DFT results

We ran PBEsol+D3(BJ) on La2AgAuO4 (P-1) (+2% uniaxial strain along [010], other dimensions held) (remark: doubtful) and found that its orientationally averaged effective hole mass (harmonic average) is 0.877 m_e. We ran PET-OMat-S (machine-learned potential) on Al2C3Ta5 (#166) and found that its bulk elastic modulus is 205 GPa. We ran PET-OMat-S (machine-learned potential) on CoGeW (#62) and found that its bulk elastic modulus is 230 GPa. When Cu4HfPd4Ti2Zn4Zr (#121) is calculated with PET-OMat-S (machine-learned potential) (remark: without LO-TO splitting), the highest-frequency Γ mode without LO–TO splitting is 227 cm-1. We ran LAK on PtN2 (Pa-3) (+1.5% uniaxial strain along [001], other dimensions held) and found that its theoretical direct band gap is 1.983 eV. When Hf4N (#64) (at 5 GPa) is calculated with DFT (r2SCAN), the lattice parameter a is 6.312 angstrom, the b lattice parameter is 11.11 angstrom, the lattice constant c is 5.081 angstrom, the ρ is 13.57 g/cm3, the mean NN distance is 2.202 angstrom and the shortest N–X distance (X in the first shell) is 2.195 angstrom. We ran DFT (PBEsol) on hexagonal diamond Si (+1.5% shear strain between [11-20] and [0001]) and found that its total energy per atom referenced to zero strain is 0.667 meV/atom and its τ is 0.712 GPa. We ran r2SCAN+SOC on MnRu2Zn (#225) (remark: not the ground state; doubtful) and found that its magnetic moment is 0.50 μB per atom.